- Al2NP (R3m, No. 160), +1% uniaxial strain parallel to [1-100]: PET-MAD-S 1.6 (machine-learned potential) strain energy per atom 0.785 meV/atom, uniaxial stress (tension positive) 1.670 GPa
- cubic BaTiO3 (Pm-3m): PBE Voigt–Reuss–Hill shear modulus 106.4 GPa, E_VRH 262.2 GPa, elastic modulus C11 282.6 GPa, elastic modulus C12 103.4 GPa, elastic modulus C44 119.4 GPa; vs experiment: Young's modulus 120 GPa (cubic, ceramic, above Tc), C11 214 GPa (cubic), C12 140 GPa (cubic), C44 108 GPa (cubic, single crystal, paraelectric phase); BaTiO3 (tetragonal, P4mm): shear modulus 67 GPa (polycrystal, 293 K, isotropic average from single-crystal data)